## V-W-In compound V2WIn (P4/mmm)
DFT-PBEsol results
mean density of states in a window of roughly ±0.2 eV centred on E_F: 0.985 states/eV per atom
mean carrier speed at the Fermi energy: 2.307 10⁵ m/s
isotropic shear modulus μ (Hill approximation): 82.73 GPa
isotropic Young's modulus in the Voigt–Reuss–Hill (VRH) scheme: 214.0 GPa
elastic stiffness constant C11: 266.3 GPa
elastic stiffness constant C12: 133.6 GPa

## Fe-Rh-In compound FeRh2In (P4/mmm), under uniaxial strain of -4.5% in the [100] direction, other dimensions fixed
N12 results
mean density of states in a window of roughly ±0.2 eV centred on E_F: 0.900 states/eV per atom
mean carrier speed at the Fermi energy: 2.248 10⁵ m/s
spin polarisation in the vicinity of the Fermi level: -72.97 %
largest local spin magnetic moment μ_spin: 2.972 μ_B
strain-induced change in total energy: 22.77 meV atom⁻¹
uniaxial stress (tension positive): -10.95 GPa